r2SCAN predicts that Ba2Zn2SiN4 (space group C2/c, #15) has a volume of 15.2 A^3/atom.